Computed values

Within r²SCAN, pyrochlore terbium tin oxide is found to have an average on-site force constant of Tb of 187 N/m, an average on-site force constant of Sn of 453 N/m and an average on-site force constant of O of 210 N/m.
Within r²SCAN, CuPtTeO6 [C2/c] is found to have an average on-site force constant of Cu of 124 N/m, an average on-site force constant of Pt of 740 N/m, an average on-site force constant of Te of 642 N/m and an average on-site force constant of O of 246 N/m.
Within r²SCAN, cubic double perovskite Ba2ScTaO6 is found to have an average on-site force constant of Ba of 109 N/m, an average on-site force constant of Sc of 235 N/m, an average on-site force constant of Ta of 468 N/m and an average on-site force constant of O of 172 N/m.
YRhSi (yttrium rhodium silicide) [Pnma] was studied in r²SCAN, where its average on-site force constant of Y equals 131 N/m, its average on-site force constant of Rh equals 122 N/m and its average on-site force constant of Si equals 139 N/m.
Within r²SCAN, the Sr-Mg-Pd compound SrMg2Pd [Cmcm] is found to have an average on-site force constant of Sr of 51 N/m, an average on-site force constant of Mg of 56 N/m and an average on-site force constant of Pd of 55 N/m.
Within r²SCAN+rVV10, MgHg3Se4 [P-43m] is found to have an average on-site force constant of Mg of 93 N/m, an average on-site force constant of Hg of 67 N/m and an average on-site force constant of Se of 110 N/m.
Within r²SCAN+rVV10, Cd2Sn2SbP3 [C2] is found to have an average on-site force constant of Cd of 89 N/m, an average on-site force constant of Sn of 169 N/m, an average on-site force constant of Sb of 145 N/m and an average on-site force constant of P of 150 N/m.
indium orthotantalate (InTaO4) [C2/m] was studied in r²SCAN, where its average on-site force constant of In equals 285 N/m, its average on-site force constant of Ta equals 592 N/m and its average on-site force constant of O equals 242 N/m.
rubidium hexafluoroarsenate(V) (RbAsF6) [R-3] was studied in r²SCAN, where its average on-site force constant of Rb equals 31 N/m, its average on-site force constant of As equals 845 N/m and its average on-site force constant of F equals 186 N/m.
Within r²SCAN, Li6GeBr8 [Fm-3m] is found to have an average on-site force constant of Li of 16 N/m, an average on-site force constant of Ge of 76 N/m and an average on-site force constant of Br of 41 N/m.
terbium ruthenate pyrochlore was studied in r²SCAN, where its average on-site force constant of Tb equals 201 N/m, its average on-site force constant of Ru equals 441 N/m and its average on-site force constant of O equals 202 N/m.
Within r²SCAN+rVV10, SrAg2SnSe2S2 [C2] is found to have an average on-site force constant of Ag of 57 N/m, an average on-site force constant of Sr of 39 N/m, an average on-site force constant of Sn of 219 N/m, an average on-site force constant of Se of 104 N/m and an average on-site force constant of S of 108 N/m.
Within r²SCAN, Sr2PtInO6 (strontium platinum indium oxide) [P21/c] is found to have an average on-site force constant of Sr of 105 N/m, an average on-site force constant of Pt of 662 N/m, an average on-site force constant of In of 243 N/m and an average on-site force constant of O of 161 N/m.
La3YO6 (lanthanum yttrium oxide) [R-3] was studied in r²SCAN, where its average on-site force constant of La equals 206 N/m, its average on-site force constant of Y equals 230 N/m and its average on-site force constant of O equals 124 N/m.
As4S4 [C2/c] was studied in r²SCAN+rVV10, where its average on-site force constant of As equals 168 N/m and its average on-site force constant of S equals 143 N/m.
Mo3Pd2N (molybdenum palladium nitride) [P4132] was studied in r²SCAN, where its average on-site force constant of Mo equals 203 N/m, its average on-site force constant of Pd equals 219 N/m and its average on-site force constant of N equals 208 N/m.
Within r²SCAN+rVV10, BaAg2SnTeS3 [P1] is found to have an average on-site force constant of Ag of 52 N/m, an average on-site force constant of Ba of 54 N/m, an average on-site force constant of Sn of 215 N/m, an average on-site force constant of Te of 105 N/m and an average on-site force constant of S of 104 N/m.
Within r²SCAN, plutonium(IV) selenite (Pu(SeO3)2) [P21/c] is found to have an average on-site force constant of Pu of 280 N/m, an average on-site force constant of Se of 514 N/m and an average on-site force constant of O of 214 N/m.
Within r²SCAN, Ca3VN3 [Cmcm] is found to have an average on-site force constant of Ca of 116 N/m, an average on-site force constant of V of 479 N/m and an average on-site force constant of N of 187 N/m.
Ca2BiInO6 (calcium bismuth indium oxide) [P21/c] was studied in r²SCAN, where its average on-site force constant of Ca equals 120 N/m, its average on-site force constant of Bi equals 476 N/m, its average on-site force constant of In equals 259 N/m and its average on-site force constant of O equals 163 N/m.
Within r²SCAN+rVV10, ZnInGeAs3 [Cm] is found to have an average on-site force constant of Zn of 108 N/m, an average on-site force constant of In of 139 N/m, an average on-site force constant of Ge of 176 N/m and an average on-site force constant of As of 163 N/m.
Cs2PdI2Br4 [I4/mmm] was studied in r²SCAN+rVV10, where its average on-site force constant of Cs equals 21 N/m, its average on-site force constant of Pd equals 200 N/m, its average on-site force constant of I equals 41 N/m and its average on-site force constant of Br equals 71 N/m.
Within r²SCAN, Hg3AsS4Br [P63mc] is found to have an average on-site force constant of Hg of 74 N/m, an average on-site force constant of As of 181 N/m, an average on-site force constant of S of 124 N/m and an average on-site force constant of Br of 31 N/m.
AcBrClF [R3m] was studied in r²SCAN+rVV10, where its average on-site force constant of Ac equals 156 N/m, its average on-site force constant of Br equals 54 N/m, its average on-site force constant of Cl equals 60 N/m and its average on-site force constant of F equals 86 N/m.
Within r²SCAN+U, AgMn3O8 (silver manganese oxide) [C2/m] is found to have an average on-site force constant of Ag of 139 N/m, an average on-site force constant of Mn of 537 N/m and an average on-site force constant of O of 204 N/m.
Within r²SCAN+rVV10, Ba3Zr2S7 (barium zirconium sulfide) [P42/mnm] is found to have an average on-site force constant of Ba of 55 N/m, an average on-site force constant of Zr of 178 N/m and an average on-site force constant of S of 101 N/m.
barium metagermanate (BaGeO3) [P212121] was studied in r²SCAN, where its average on-site force constant of Ba equals 86 N/m, its average on-site force constant of Ge equals 585 N/m and its average on-site force constant of O equals 229 N/m.
Ca2Hf7O16 [R-3] was studied in r²SCAN, where its average on-site force constant of Ca equals 97 N/m, its average on-site force constant of Hf equals 379 N/m and its average on-site force constant of O equals 220 N/m.
CuCrO2 [P63/mmc] was studied in r²SCAN+U, where its average on-site force constant of Cu equals 170 N/m, its average on-site force constant of Cr equals 367 N/m and its average on-site force constant of O equals 267 N/m.
1T-tantalum(IV) selenide was studied in r²SCAN+rVV10, where its average on-site force constant of Ta equals 176 N/m and its average on-site force constant of Se equals 155 N/m.
Within r²SCAN, BaPtRuO6 [P312] is found to have an average on-site force constant of Ba of 69 N/m, an average on-site force constant of Pt of 627 N/m, an average on-site force constant of Ru of 499 N/m and an average on-site force constant of O of 194 N/m.
Within r²SCAN+U, Mg14NiCoO16 [Pmmm] is found to have an average on-site force constant of Mg of 190 N/m, an average on-site force constant of Ni of 212 N/m, an average on-site force constant of Co of 204 N/m and an average on-site force constant of O of 197 N/m.